Computed values

r2SCAN+rVV10 predicts that monoclinic NaMgBO3 (C2/m, no. 12) (remark: without LO-TO splitting) has a highest phonon wavenumber at q = 0 (without LO–TO splitting) of 1305 cm^-1. r2SCAN meta-GGA gives orthorhombic ZrSiSb (Pnma, no. 62) a solar absorptance αs (flat surface) of 52 %, a Q_LSP (−ε′/ε″) at 633 nm of 0.00 and a R(633 nm) of 41 %. rev-vdW-DF2 gives hexagonal NbHS2 (P63/mmc, no. 194) a ΔHf of -0.93 eV/atom. r2SCAN, from the Fermi surface predicts that tetragonal ScNb4C5 (I4/m, no. 87) has a mean plasma frequency of 5.06 eV. PBEsol, Reuss's bound at 300 K gives orthorhombic NbPdPt (Imm2, no. 44) a Reuss lower bound on the bulk modulus at T = 300 K from GGA-PBEsol of 236.6 GPa. r2SCAN meta-GGA gives Sr2AlSbO6 (Fm-3m) a maximum eigenvalue of the hole effective-mass tensor of 1.71 m₀, an energy separation between the highest and second-highest valence bands at the VBM k-point of 0.00 eV, a minimum energy separation to the next conduction band for states near the CBM of 2.90 eV, a minimum energy spacing between the highest and second-highest valence bands near the band edge of 0.00 eV, a magnitude of the exchange splitting of the conduction band edge of 0.00 eV and an absolute VBM offset between spin channels of 0.00 eV. r2SCAN+rVV10 gives tetragonal TlF (P4/nmm, no. 129) a CBM effective mass of 0.36 m₀. r2SCAN meta-GGA predicts that tetragonal SrPd2Ge2 (I4/mmm, no. 139) has a magnetic moment of 0.00 μB per atom. r2SCAN with independent particles and r2SCAN's gap predicts that NaAlO2 (Fd-3m) (gap: own, wavelength: 800, thickness: 500) has a high-frequency dielectric constant ε∞ in the independent-particle approximation of 2.48. r2SCAN meta-GGA gives rhombohedral ordered Rb0.75Na0.25F (R-3m, no. 166) a theoretical bandgap energy of 6.44 eV. r2SCAN+rVV10 predicts that BaIn2Br4 (Pmmn) has an energy separation between the highest and second-highest valence bands at the VBM k-point of 0.06 eV, a minimum energy separation to the next conduction band for states near the CBM of 0.35 eV, a minimum energy spacing between the highest and second-highest valence bands near the band edge of 0.00 eV and an average in-plane hole effective mass of 0.32 m₀. r2SCAN meta-GGA gives rhombohedral LiMgPt2Sb2 (R3m, no. 160) a D_calc of 9.16 g/cm3, a crystal binding energy relative to isolated atoms of 4.01 eV/atom and a total density of states (TDOS) at EF of 0.42 per eV per atom.